First-principles data

At the transition-state theory on r²SCAN+rVV10 level, a single copper adatom on copper (100) with tantalum on a quarter of the top-layer lattice sites (remark: not checked against measurements; a lower route may have been missed; the adatom is partly embedded, or the surface buckles under it; the added element's arrangement is assumed) shows a hopping rate per path in the easiest direction at 25 °C of 110 s⁻¹, a hopping rate per path in the easiest direction at 100 °C of 14000 s⁻¹, a hopping rate per path in the easiest direction at 250 °C of 3.9e+06 s⁻¹ and a hopping rate per path in the easiest direction at 400 °C of 8.6e+07 s⁻¹.